{"compound": "fluorosilicate glass (SiOF) with 7% F (modelled as Si36F8O68)", "system": "reaction Si-O + HF → Si-F + H-O of one molecule with one Si-O bond, at one 1.62 Å bond picked as typical, with the attacked Si bonded to 4 O, and the leaving O to 2 Si at an angle of 150° to the bond, with the molecule beside it, before it reacts", "method": "r2SCAN+rVV10", "remark": "the glass is a bond-switching model", "r(Si_attacked–O_leaving) [Å]": 1.64, "Si–F_mol distance at the attacked Si [Å]": 3.58, "distance between the F of the molecule and the transferred H [Å]": 0.96, "O(leaving)–H(transferred) distance [Å]": 1.64}
{"compound": "normal-density SiO2 continuous random network generated by bond switching", "system": "reaction Si-O + HF → Si-F + H-O of one molecule with one Si-O bond, post-reaction structure for one scissile bond (1.64 Å, chosen for a low TS), attacked Si center bound to 4 O, leaving-group O to 2 Si at 129° to the scissile bond", "method": "r2SCAN+rVV10", "remark": "the glass is a bond-switching model", "r(Si_attacked–O_leaving) [Å]": 3.44, "Si–F_mol distance at the attacked Si [Å]": 1.60, "distance between the F of the molecule and the transferred H [Å]": 1.96, "O(leaving)–H(transferred) distance [Å]": 0.96}
{"compound": "organosilicate glass (SiCOH) with two methyl groups to three Si (modelled as Si27C18O45H54)", "system": "reaction Si-O + CH3OH → Si-OCH3 + H-O of one molecule with one Si-O bond, at one 1.62 Å bond picked as typical, with the attacked Si bonded to 4 O, and the leaving O to 2 Si at an angle of 145° to the bond, in the product", "method": "r2SCAN+rVV10", "remark": "the glass is a bond-switching model", "r(Si_attacked–O_leaving) [Å]": 3.76, "Si–O_mol distance at the attacked Si [Å]": 1.63, "distance between the O of the molecule and the transferred H [Å]": 1.60, "O(leaving)–H(transferred) distance [Å]": 0.99}
{"compound": "OH-containing amorphous SiO2 (OH/Si molar ratio 1/6, cell composition Si36O75H6)", "system": "reaction Si-O + HCl → Si-Cl + H-O of one molecule with one Si-O bond, with the unreacted molecule near a typical 1.64 Å bond between the Si to be attacked (4 O neighbors) and the leaving O (2 Si neighbors, bond angle 132°)", "method": "r2SCAN+rVV10", "remark": "the glass is a bond-switching model", "r(Si_attacked–O_leaving) [Å]": 1.62, "Si–Cl_mol distance at the attacked Si [Å]": 4.90, "distance between the Cl of the molecule and the transferred H [Å]": 1.29, "O(leaving)–H(transferred) distance [Å]": 6.55}
{"compound": "Si30C10O55H30 supercell representing OSG (SiCOH) with 1 terminal methyl per 3 Si", "system": "reaction Si-O + HF → Si-F + H-O of one molecule with one Si-O bond, state: pre-reaction complex, site: one bond selected for low TS energy, length: 1.63 Å, attacked Si neighbours: 4 O, leaving O neighbours: 2 Si, bond angle at leaving O: 127°", "method": "r2SCAN+rVV10", "remark": "the glass is a bond-switching model", "r(Si_attacked–O_leaving) [Å]": 1.63, "Si–F_mol distance at the attacked Si [Å]": 4.46, "distance between the F of the molecule and the transferred H [Å]": 0.95, "O(leaving)–H(transferred) distance [Å]": 3.56}
{"compound": "amorphous organosilica (SiCOH) with a quarter of its siloxane linkages replaced by Si-CH2-Si (represented by Si32C16O48H32)", "system": "reaction Si-O + HF → Si-F + H-O of one molecule with one Si-O bond, single typical site, bond length 1.63 Å, target Si coordination: 4 O, leaving O coordination: 2 Si, bond angle at O: 144°, evaluated for the reaction product", "method": "r2SCAN+rVV10", "remark": "the glass is a bond-switching model", "r(Si_attacked–O_leaving) [Å]": 2.17, "Si–F_mol distance at the attacked Si [Å]": 1.62, "distance between the F of the molecule and the transferred H [Å]": 3.19, "O(leaving)–H(transferred) distance [Å]": 0.98}